The reaction SiH2Cl2(g) → SiH2Cl* + Cl* (dissociative adsorption) at two top atoms that surface each other across a trough (bare Si and bare Si) on otherwise H-covered Si(110) (1.25 nm² cell) was studied in rev-vdW-DF2//r²SCAN+rVV10 (remark: r2SCAN+rVV10 missed its lab check on barriers; a lower path may exist), where its activation energy from the adsorbed state equals 0.17 eV, its transition-state energy relative to the separated reactants equals -0.13 eV, its barrier for the reverse reaction equals 2.22 eV and its overall reaction barrier, maximum energy rise from any state to a subsequent state equals 0.17 eV.
Within RPBE//r²SCAN+rVV10, the etch step (*O)3SiF + H2(g) → (*O)2SiHF + *OH (H2 breaking the Si-O back bond) on α-cristobalite SiO2(101) surface with 4.9 single silanols/nm² (1.63 nm² cell) (remark: r2SCAN+rVV10 missed its lab check on barriers) is found to have an activation energy from the adsorbed state of 2.56 eV, a transition-state energy relative to the separated reactants of 2.58 eV and a reverse activation barrier of 0.87 eV.
Within HSE06-D3(BJ)//r²SCAN+rVV10, the reaction SiMe3(NHSiMe3) → hmds* + H* (by N-H scission, opening one of the surface's Si-N bonds; SiMe3(NHSiMe3) = hexamethyldisilazane) on a-Si3N4 slab terminated by NH2 (4.3 nm⁻²) and NH (4.3 nm⁻²) (1.16 nm² cell) (remark: r2SCAN+rVV10 missed its lab check on barriers; its edge-sharing tetrahedra may be unusually reactive; one patch of a glass that a learned potential made; the saddle covers only part of the step; the slab has a lower form) is found to have an activation barrier from the adsorbed state of 2.00 eV and a transition-state energy relative to the separated reactants of 1.03 eV.
The reaction Hf(NMe2)4 → Hf(NMe2)3* + NMe2* (dissociative adsorption) on wurtzite-structured ZnO(10-10) with no adsorbates (1.34 nm² cell) was studied in RPBE//r²SCAN+rVV10 (remark: r2SCAN+rVV10 missed its lab check on barriers; a higher saddle may lie on the way; crowded by its periodic images; the saddle covers only a later part of the step), where its activation energy from the adsorbed state equals -0.02 eV, its transition-state energy relative to the separated reactants equals -0.41 eV and its barrier for the reverse reaction equals 0.23 eV.